HCOOH* → CHOH* + O* on Cp-precovered Ir(111) (1.9 Cp/nm²), simulation cell of 1.61 nm² in the surface plane
functional: harmonic transition-state theory on r²SCAN+rVV10//rev-vdW-DF2
remark: the same calculation in rev-vdW-DF2 missed its lab check on clean surfaces' barriers; the layer has a lower arrangement that the search missed; any barrier to entering the layer is left out
log10 γ (reaction probability per gas-phase collision with the surface, no blocking by the layer, 300 °C): -4.4

Co(CO)3(NO)* → Co(CO)2(NO)* + CO* on CoSi2(111) with Si termination and a CH3 precoverage of 5.4 per nm², simulation cell of 1.12 nm² in the surface plane
functional: harmonic transition-state theory on rev-vdW-DF2
remark: this method missed its lab check on clean surfaces' barriers; the surface itself rearranges; any barrier to entering the layer is left out; may be too fast, as any rise to the separated fragments isn't counted
log10 γ (reaction probability per gas-phase collision with the surface, no blocking by the layer, 300 °C): -4.5

the reaction CH3CH2I* → C2H5* + I* on Mo(110) precovered with 1.1 PhMe per nm², 1.75 nm² cell
functional: harmonic transition-state theory on optB88-vdW//rev-vdW-DF2
remark: the same calculation in rev-vdW-DF2 missed its lab check on clean surfaces' barriers; any barrier to entering the layer is left out; further bonds break past the saddle
log10 γ (reaction probability per gas-phase collision with the surface, no blocking by the layer, 300 °C): 0.0

reaction Rh(EtCp)(cod)* → Rh(cyclo[C(CHCH3)CHCHCHCH])(cod)* + H* on Rh(100), cod: 1,5-cyclooctadiene
functional: harmonic transition-state theory on rev-vdW-DF2
remark: this method missed its lab check on barriers
log10 of the reactive sticking coefficient at 300 °C: 0.0

reaction Ru(tmm)(CO)3* → Ru(CH2C(CH)CH2)(CO)3* + H* on Al-terminated RuAl(100) precovered with 22.3 Ru per nm², 1.61 nm² cell, tmm: trimethylenemethane
functional: harmonic transition-state theory on r²SCAN+rVV10//rev-vdW-DF2
remark: the same calculation in rev-vdW-DF2 missed its lab check on clean surfaces' barriers; the program warned about an electronic state; the search may have missed a lower arrangement of the layer; may be too fast, as any rise to the separated fragments isn't counted
log10 of the reactive sticking coefficient at 300 °C: 0.0

dmbd release from adsorbed Ru(dmbd)(CO)3, Ru(dmbd)(CO)3* → Ru(CO)3* + dmbd*, on Ru(10-15) at a CO precoverage of 5.9 nm⁻², 1.69 nm² cell, dmbd: 2,3-dimethylbutadiene
functional: harmonic transition-state theory on optB88-vdW//rev-vdW-DF2
remark: the same calculation in rev-vdW-DF2 missed its lab check on clean surfaces' barriers; any barrier to entering the layer is left out; no saddle was found on the path; may be too fast, as any rise to the separated fragments isn't counted
log10 γ (reaction probability per gas-phase collision with the surface, no blocking by the layer, 300 °C): 0.0

surface reaction SiH2Cl2* → SiHCl2* + H* on CsCl-type RuSi (110), Ru/Si-terminated, carrying 12.3 O per nm² beforehand, simulation cell of 0.97 nm² in the surface plane
functional: harmonic transition-state theory on r²SCAN+rVV10//rev-vdW-DF2
remark: the same calculation in rev-vdW-DF2 missed its lab check on clean surfaces' barriers; the layer has a lower arrangement that the search missed; the surface itself rearranges; the search may have missed a lower arrangement of the layer; may include a further rebuilding of the surface; any barrier to entering the layer is left out; no saddle, and the path may rise further
log10 γ (reaction probability per gas-phase collision with the surface, no blocking by the layer, 300 °C): -2.0

O loss from WOF4* to give WF4* and O* on the Si-terminated (112) facet of tetragonal-phase WSi2 already carrying 18.5 W adatoms per nm², simulation cell of 1.24 nm² in the surface plane
functional: harmonic transition-state theory on RPBE//rev-vdW-DF2
remark: the barrier may be too high, as the path starts above the reactants' lowest state; the surface itself rearranges; the layer is metastable; may be too fast, as any rise to the separated fragments isn't counted; further bonds break past the saddle
log10 of the reactive sticking coefficient at 300 °C: 0.0

Ni(CO)4* → Ni(CO)3* + CO* on the Ni/Si-terminated NiSi(111) surface with 7.8 preadsorbed Ni atoms/nm², simulation cell of 1.16 nm² in the surface plane
functional: harmonic transition-state theory on rev-vdW-DF2
remark: this method missed its lab check on clean surfaces' barriers; the saddle is mainly another motion than the bond's breaking; may be too fast, as any rise to the separated fragments isn't counted
log10 of the reactive sticking coefficient at 300 °C: 0.0

reaction HF* → F* + H* on Si-terminated PtSi(011) (axes b < a < c) precovered with 5.7 F per nm², simulation cell of 1.58 nm² in the surface plane
functional: harmonic transition-state theory on RPBE//rev-vdW-DF2
remark: the surface itself rearranges; counts from the reactant's rearranged layer; the top may be too high, as its layer is in a higher form than the reactant's
log10 γ (reaction probability per gas-phase collision with the surface, no blocking by the layer, 300 °C): -13.5

the reaction Al(iPr-amd)Cl2* → Al(iPr-amd)Cl* + Cl* on Al-terminated θ-CuAl2(001), iPr-amd: N,N'-diisopropylacetamidinate
functional: harmonic transition-state theory on r²SCAN+rVV10//rev-vdW-DF2
remark: the same calculation in rev-vdW-DF2 missed its lab check on barriers
log10 of the reactive sticking coefficient at 300 °C: 0.0

decomposition of surface-bound SiH3Cl to surface-bound SiH2Cl and H on Si-terminated IrSi(011) (b < a < c) bearing an Cl precoverage of 8.9 per nm², simulation cell of 1.57 nm² in the surface plane
functional: harmonic transition-state theory on rev-vdW-DF2
remark: this method missed its lab check on clean surfaces' barriers; the saddle has no imaginary mode on a rigid slab; any barrier to entering the layer is left out; DFT didn't follow the whole path
log10 γ (reaction probability per gas-phase collision with the surface, no blocking by the layer, 300 °C): -6.7

the reaction Si2H6* → 2 SiH3* on Si-terminated tetragonal MoSi2(112) precovered with 19.4 Mo per nm², 1.24 nm² cell
functional: harmonic transition-state theory on RPBE//rev-vdW-DF2
remark: the surface itself rearranges; the layer rearranges into a lower form than its reference; the path may rise further; only an estimate, as no saddle converged; further bonds break past the saddle
log10 of the reactive sticking coefficient at 300 °C: 0.0